First-principles data

monoclinic Lu<sub>7</sub>TiTa<sub>8</sub>O<sub>32</sub> in C2 was studied in r2SCANh, where its volume equals 12.0 Å³ per atom. Within DFT-r2SCAN, the (310) surface plane of monoclinic Cr<sub>3</sub>Ni<sub>7</sub> in C2/m is found to have a surface energy of 2.46 J/m². CeScSi in I4/mmm was studied in r2SCAN+rVV10, where its shear modulus equals 41 GPa and its Young's modulus equals 102 GPa. Within r2SCAN+D4, the (001) surface plane of tellurite (tellurium dioxide) is found to have a surface energy of 0.21 J/m². Within r2SCAN+rVV10, Cd2AsCl2 in P21/c is found to have an energy of formation of -0.91 eV per atom. Bi4Te5S in Cm was studied in r2SCAN+rVV10, where its energy of formation equals -0.27 eV per atom. orthorhombic GeVO<sub>4</sub> in Cmmm was studied in r2SCAN+U, where its density equals 5.43 g/cm³ and its energy above competing phases equals 7 meV/atom. Within DFT-r2SCAN, Ce3Ni2Sn7 in Cmmm is found to have a density of 7.84 g/cm³, an energy above competing phases of -8 meV/atom, a cohesive energy of 4.28 eV/atom and a states at Fermi level of 0.42 per eV per atom. cubic Nb<sub>6</sub>RuPd in Pm-3 was studied in DFT-PBEsol, where its shear modulus equals 85 GPa and its Young's modulus equals 225 GPa. YAgSe2 in P212121 was studied in r2SCAN+rVV10, where its energy of formation equals -1.42 eV per atom. Heusler Pd<sub>2</sub>MnSn was studied in DFT-r2SCAN, where its net moment equals 1.09 μB per atom. In the lab, it shows a saturation moment per atom of 1.06 μB (L2_1). orthorhombic NaTaO3 in Pnma was studied in DD-RSH-CAM with spin-orbit coupling, where its computed excess of the least direct gap over the band gap by DD-RSH-CAM equals 0.00 eV.